Computed values

At the r2SCAN with HSE06 band edges level, C vacancy in SiC (space group P63mc) (site 2a at 0 0 0.17) (remark: further charges may be stable) shows a (+2/+1) CTL above the VBM of 1.54 eV, a (+2/+1) CTL below the CBM of 1.33 eV, a (+1/0) CTL above the VBM of 1.80 eV, a (+1/0) CTL below the CBM of 1.07 eV, a (0/-1) CTL above the VBM of 2.82 eV and a (0/-1) CTL below the CBM of 0.05 eV.
According to hybrid DFT (HSE06), a silicon-on-germanium antisite defect (Si_Ge) in BaGeSiS₄ (space group P2₁/m) (remark: further charges may be stable) has a (+2/0) CTL above the VBM of 1.19 eV and a (+2/0) CTL below the CBM of 2.21 eV.
At the r2SCAN with HSE06 band edges level, substitutional lithium on the magnesium site (Li_Mg) in wolframite-type MgWO₄ (remark: further charges may be stable) shows a (0/-1) CTL above the VBM of 1.06 eV and a (0/-1) CTL below the CBM of 3.79 eV.
According to hybrid DFT (HSE06), W on In's site next to interstitial H in bixbyite In2O3 (space group Ia-3) has a (+4/+3) CTL above the VBM of 2.07 eV and a (+4/+3) CTL below the CBM of 0.53 eV.
According to DD-RSH-CAM, a barium-on-zinc antisite defect (Ba_Zn) in BaZnO₂ (space group P3₁21) has a (+2/+1) CTL above the VBM of 1.27 eV, a (+2/+1) CTL below the CBM of 4.17 eV, a (+1/0) CTL above the VBM of 1.75 eV and a (+1/0) CTL below the CBM of 3.69 eV.
At the r2SCAN with HSE06 band edges level, substitutional carbon on the nitrogen site (C_N) in YAl₇N₈ (space group Cm) (Wyck. 2a, frac. coords. 0.7 0 0.01) (remark: further charges may be stable) shows a (+3/+1) CTL above the VBM of 0.30 eV, a (+3/+1) CTL below the CBM of 4.23 eV, a (+1/0) CTL above the VBM of 0.92 eV, a (+1/0) CTL below the CBM of 3.61 eV, a (0/-1) CTL above the VBM of 1.38 eV and a (0/-1) CTL below the CBM of 3.15 eV.
At the r2SCAN with HSE06 band edges level, substitutional iron on the lithium site (Fe_Li) in NaLi₃SiO₄ (space group I4₁/a) (Wyck. 16f, x/a = 0.0, y/b = 0.39, z/c = 0.32) shows a (+2/+1) CTL above the VBM of 2.05 eV, a (+2/+1) CTL below the CBM of 4.42 eV, a (+1/0) CTL above the VBM of 4.80 eV, a (+1/0) CTL below the CBM of 1.68 eV, a (0/-1) CTL above the VBM of 6.14 eV and a (0/-1) CTL below the CBM of 0.34 eV.
According to hybrid DFT (HSE06), a titanium monovacancy (V_Ti) in BaSrTi₂O₆ (space group I4mm) (remark: By its imaginary polar vibration the perfect crystal would distort at 0 K, and these numbers are for the undistorted form) has a (+2/+1) CTL above the VBM of 0.61 eV, a (+2/+1) CTL below the CBM of 2.77 eV, a (+1/0) CTL above the VBM of 0.95 eV, a (+1/0) CTL below the CBM of 2.44 eV, a (0/-4) CTL above the VBM of 1.12 eV and a (0/-4) CTL below the CBM of 2.27 eV.
At the r2SCAN+rVV10 with HSE06 band edges level, a lithium interstitial defect (Liᵢ) in BiO(NO₃) (space group Pcca) (remark: further charges may be stable) shows a (+1/0) CTL above the VBM of 3.28 eV and a (+1/0) CTL below the CBM of 0.81 eV.
According to r2SCAN with HSE06 band edges, a magnesium self-interstitial (Mgᵢ) in MgSe₂O₅ (space group Pbcn) (remark: further charges may be stable) has a (+2/+1) CTL above the VBM of 1.98 eV, a (+2/+1) CTL below the CBM of 2.42 eV, a (+1/0) CTL above the VBM of 2.04 eV and a (+1/0) CTL below the CBM of 2.36 eV.
At the hybrid DFT (HSE06) level, a hydrogen interstitial defect (Hᵢ) in defect chalcopyrite ZnGa₂Se₄ shows a (+1/-1) CTL above the VBM of 1.99 eV and a (+1/-1) CTL below the CBM of 0.53 eV.
At the PBE0 level, Hf on Zr's site next to a vacancy of Zr in monoclinic ZrO2 (space group P21/c) (remark: the host may rearrange around Hf_Zr–v_Zr(-1); Hf_Zr–v_Zr can rearrange into a lower defect) shows a (-1/-4) CTL above the VBM of 2.39 eV.